* monoclinic Na2FeOsO6 [P21/c]: r2SCAN+U formation energy from the elements -1.59 eV per atom
* triclinic Mn2VTe5 [P-1]: r2SCAN+rVV10 formation energy from the elements -0.39 eV per atom
* hexagonal Mg2O [P-6m2]: r2SCAN meta-GGA formation energy from the elements -1.72 eV per atom
* trigonal Co2Ga2Ge [P-3m1]: r2SCAN meta-GGA formation energy from the elements -0.12 eV per atom